DFT results

Calculations on Pb(111) on YOF(0001) (rhombohedral oxyfluoride structure) with r2SCAN+rVV10 (remark: this method failed a lab check: a work of adhesion's change between two substrates) yield an interfacial work of separation of 0.32 J/m^2, an adhesion work (no more than twice the surface energy of the metal) of 0.32 J/m^2 and a Young–Dupré contact angle of 108 °.
Calculations on rhenium(0001) on scandium phosphate (100) (zircon type) with r2SCAN+rVV10 (remark: this method failed a lab check: a work of adhesion's change between two substrates) yield an interfacial work of separation of 0.86 J/m^2, an adhesion work (no more than twice the surface energy of the metal) of 0.86 J/m^2 and a Young–Dupré contact angle of 137 °.
Calculations on Pd(111) on In2O3(11−20) (corundum structure) with r2SCAN+rVV10 (remark: this method failed a lab check: a work of adhesion's change between two substrates) yield an interfacial work of separation of 1.59 J/m^2, an adhesion work (no more than twice the surface energy of the metal) of 1.59 J/m^2 and a Young–Dupré contact angle of 99 °.
Calculations on InGaAs2(100) [zincblende (110)] on thorium tetrachloride (101) with r2SCAN+rVV10 yield an interfacial work of separation of 0.36 J/m^2, a minimum atom–atom distance between film and substrate of 2.79 Å and an interfacial dipole of -0.65 eV.
With r2SCAN+rVV10, we obtain for zinc cyanamide (110) on AlInP2(100) [zincblende (110)] an interfacial work of separation of 0.95 J/m^2, a minimum atom–atom distance between film and substrate of 1.85 Å and an interfacial dipole of 0.08 eV.
With r2SCAN+rVV10, we obtain for Pnma Ca3SiO(100) on P213 RuSi(110) an interfacial work of separation of 2.16 J/m^2, a minimum atom–atom distance between film and substrate of 2.46 Å and an interfacial dipole of -3.07 eV.
Calculations on potassium telluride (110) on magnesium aluminate (110) with r2SCAN+rVV10 yield an interfacial work of separation of 0.77 J/m^2, a minimum atom–atom distance between film and substrate of 2.50 Å and an interfacial dipole of -1.52 eV.
With r2SCAN+rVV10, we obtain for Pm-3m TbMg(110) on C2/c Y2SiO5(20-1) (remark: this method failed a lab check: work of separation) an interfacial work of separation of 1.40 J/m^2.
With r2SCAN+rVV10, we obtain for ScPd3(111) on MgCu2(111) an interfacial work of separation of 3.51 J/m^2, a minimum atom–atom distance between film and substrate of 2.57 Å and a contact potential difference Φ(ScPd3) − Φ(MgCu2) of -0.01 eV.
With r2SCAN+rVV10, we obtain for MgMoN2(0001) on terbium phosphate (110) an interfacial work of separation of 1.14 J/m^2, a minimum atom–atom distance between film and substrate of 1.99 Å and an interfacial dipole of 1.12 eV.
Calculations on thallium(0001) on lanthanum gallate (110) with r2SCAN+rVV10 (remark: this method failed a lab check: work of separation) yield an interfacial work of separation of 0.47 J/m^2.
Calculations on P63/mmc Dy(10-10) on Pnma SrNbO3(010) with r2SCAN+rVV10 yield an interfacial work of separation of 2.46 J/m^2, a minimum atom–atom distance between film and substrate of 2.16 Å and a contact potential difference Φ(Dy) − Φ(SrNbO3) of 1.45 eV.